Computed values

Q: What does MACE-MPA-0 (machine-learned potential) give for Rh6ZnGaSn4 [No. 191]?
A: The lowest optical phonon at the zone centre (negative if imaginary) is -82.72 cm⁻¹.

Q: What does HSE give for Mg2Bi2O7 [C2/m]?
A: The lowest optical phonon at the zone centre (negative if imaginary) is -86.28 cm⁻¹.

Q: What does GGA-PBEsol give for Zr2WSi6 [No. 21] (constrained to the Ta2WSi6 lattice)?
A: The lowest optical phonon at the zone centre (negative if imaginary) is 112.4 cm⁻¹.

Q: What does r2SCAN+D3(BJ) give for In2BiSbS2 [No. 8] (uniaxial strain ε = -2% along [010])?
A: The lowest optical phonon at the zone centre (negative if imaginary) is 43.00 cm⁻¹.